Calculated properties

Formula & Symmetry & System & Method & Remark & Isotropic component of the ⁹¹Zr hyperfine tensor [MHz] \\
\hline
ordered Hf$_{0.5}$Zr$_{0.5}$O$_2$ & Pc, no. 7 & defect pair of N at the O position and Sr at the Hf position (NO–SrHf), polar orthorhombic phase, Hf and Zr in alternate (001) planes, charge +2, spin 1/2, on the O site with 2 Hf and 1 Zr at a mean 2.11 Å, about C1 symmetry, nucleus: Zr with 6 O at 1.99 to 2.48 Å and 1 N at 2.23 Å, 2.23 Å from the atom with the most spin & HSE06 hybrid DFT & the isotropic part is numerically unsure by about 3 MHz; the isotropic part lacks core polarization & -18.3 \\
monoclinic ZrO2 & P21/c & Cl on O's site next to interstitial O, charge -2, spin 1/2, on the O site with 3 Zr at a mean 2.09 Å, about C1 symmetry, nucleus: Zr with 6 O at 2.11 to 2.28 Å and 1 Cl at 2.48 Å, with the most spin & DD-PBE0 on HSE06 geometries & hardly checked against measurements for such a metal; much of the isotropic part may be the PAW potential's error; the isotropic part is numerically unsure by about 3 MHz; the orbital term is left out, and may be large; the isotropic part lacks core polarization & 77.8 \\